PBEsol on rescaled r2SCAN geometries gives a free-standing 1.14 nm thick (110) film of Cu (Fm-3m) (9 atomic layers, with 5.5 Cl atoms/nm² adsorbed in an ordered layer on the top face) a density of states at the Fermi level (per atom of the conductor) of 0.338 states/(eV atom). r²SCAN predicts that V_O with added H near the a-SiO2/a-InGaZnO4 interface (model 2) (1.7 Å into the amorphous SiO2 from interface 1) (remark: one site in one model; includes a wider rearrangement of the stack; the passivant doesn't stay bonded at the defect; an unsure charge correction; its depth differs with its charge; not checked against measurements) has a binding energy (positive if bound) relative to interstitial H 5.0 Å into the amorphous SiO2 (Fermi level at the VBM of amorphous InGaZnO4) of 1.48 eV. r2SCAN-D4//ωB97X-D3(BJ) gives the pre-reactive complex for gas-phase ligand exchange between InF3 and BCl3 to form InClF2 and BCl2F (singlet) (remark: not checked against measurements) an enthalpy at 298 K relative to the separated reactants of -42.7 kJ/mol. HSE predicts that a magnesium interstitial (Mg_i) in zircon-type ZrSiO4 has a distance from the Mg atom to its nearest neighbour, O (charge +2) of 1.90 Å, a distance from the Mg atom to its nearest neighbour, O (charge +1) of 1.92 Å and a distance from the Mg atom to its nearest neighbour, O (charge 0) of 1.86 Å. ωB97M-V/C-PCM//B3LYP-D4 predicts that the aqueous cleavage of the B-O bond of B(OH)2-OSi(OH)3 (a cluster model of borosilicate glass) by HF (2 further explicit waters, etchant at 1 mol/L, associative path) (remark: this method missed its lab check) has a Gibbs energy of the reactant complex relative to the separated reactants (25 °C) of 24.1 kJ/mol, a Gibbs energy of the first transition state relative to the separated reactants (B-F forms and H transfer, 25 °C) of 62.4 kJ/mol, a Gibbs energy of the first intermediate relative to the separated reactants (adduct, 25 °C) of 37.3 kJ/mol, a Gibbs energy of the second intermediate relative to the separated reactants (adduct, 25 °C) of 36.8 kJ/mol, a Gibbs energy of the third transition state relative to the separated reactants (B-O breaks, 25 °C) of 44.3 kJ/mol and a Gibbs energy of the product complex relative to the separated reactants (25 °C) of 14.2 kJ/mol. r2SCAN on HSE06 geometries gives a sulfur-on-carbon substitution adjacent to a boron-on-silicon substitution (S_C–B_Si) in 4H-SiC (4H polytype, charge 0, spin 1/2, on the hexagonal site of C and the hexagonal site of Si, about Cs symmetry, nucleus: Si with 4 C at 1.88 to 1.89 Å, 5.65 Å from the atom with the most spin) (remark: the cell is far too small for this state; sensitive to the k-mesh; rough, as it's sensitive to the k-mesh; the isotropic part lacks core polarization) an isotropic ²⁹Si hyperfine coupling a of -26.9 MHz and an axial ²⁹Si hyperfine coupling b (A∥ = a + 2b) of -0.81 MHz. LAK ΔSCF on r2SCAN geometries gives a Zn atom (neighbours O at 1.92, 1.97, 2.00 and 2.20 Å; nearest metal Ga at 2.89 Å; 2.12 Å from the defect) at an O vacancy (charge +2; the missing O was bonded to 2 Ga and 1 Zn; nearest metals Ga at 1.9 Å, Zn at 2.1 Å, Ga at 2.6 Å, Ga at 3.2 Å and Zn at 3.3 Å) in amorphous indium gallium zinc oxide with an atomic ratio of In:Ga:Zn = 1:3:2 (remark: not checked against measurements; a learned potential made the glass; without the cell's charged background, about 0.2 eV higher per unit of positive charge) a core-level Zn 2p binding-energy shift (relative to its element's mean in the defect-free film) of 0.80 eV. ωB97M-V//r2SCAN+rVV10 predicts that the ligand transfer Cl* + CF3COOH → CF3COO* + HCl, which hands CF3COO to a top Hf atom (originally bonded to 4 O and 3 Cl) on chlorinated monoclinic HfO2(-111), with 9.2 Cl per nm² (1.31 nm² cell) (remark: r2SCAN+rVV10 missed its lab check on barriers; a far lower form of the product probably exists; a lower path may exist; includes the strain of a crowded layer) has a reverse barrier (from the adsorbed products) of 1.34 eV.